First-principles data

Zr₃S(110) surface [I-4] (15.2-Å-thick slab) was studied in DFT (r2SCAN), where its surface energy equals 1.6 J/m2. Within DFT (r2SCAN), As_Sn in Pd₂CuSn [P4/mmm] (1 of 8 replaced) is found to have a lattice constant a of 3.971 Å, a lattice constant c of 7.766 Å, a mean distance from the doped site to its 12 nearest neighbours of 2.766 Å and a change in volume per atom of -0.634 %. Within SevenNet-0 (machine-learned potential), Fe₃Ga₂Ge₄ [Cmcm] (remark: doubtful: it relaxed to a cell whose proportions differ from the given one's by over 8%) is found to have a highest zone-centre vibration of the computed cell of 241.1 cm⁻¹. Within HSEsol, Zr₄NbN₄(100) surface [I4/m] (14.1-Å-thick slab) is found to have a density of states within about 0.2 eV of the Fermi level of 0.279 states/eV per atom. Cs₃ClBr₂(10-10) surface [P-3m1] (17.4-Å-thick slab) was studied in hybrid DFT (HSE06), where its mean distance to the nearest neighbour equals 3.487 Å, its distance between the film's outermost nuclei equals 17.17 Å and its shortest distance between two atoms equals 3.286 Å. The (111) surface of Mg8SiSn3 [Pm-3m] (3.8 Å film) was studied in DFT (r2SCAN), where its surface energy equals 0.6 J/m2. Within hybrid DFT (HSE06), Hf_Zr in a sheet of ordered Zr₀.₅Ti₀.₅S₂ (1 of 6 replaced) is found to have an ionization potential of 6.7 eV. Within rMS-RPBEl, a neutral Au vacancy (next to 1 Au, 1 Cu and 6 Sn) in CoAu2CuSn4 [P3m1] (32-atom cell, from the pure elements) (remark: doubtful: it includes the strain energy of another functional's geometry) is found to have a formation energy of 0.9 eV. Within hybrid DFT (HSE06), Ga substituting for Zn (site 2 of 2) in MgRh5Zn4 [P4/mmm] (1 in 16) (remark: doubtful: it includes the strain energy of another functional's geometry) is found to have a substitution energy of -1.3 eV. Within BLYP, BaIrSbO₆ [P312] is found to have a largest spin moment on one atom of 1.043 μB. Ga_Cd in Cs₃CdBr₅ [I4/mcm] (1 of 4 replaced) was studied in DFT (r2SCAN), where its substitution energy equals 1.4 eV. Hg₂ZnS₃(100) surface [Cmc2₁] (18.1-Å-thick slab) was studied in DFT (r2SCAN), where its surface energy equals 0.2 J/m2.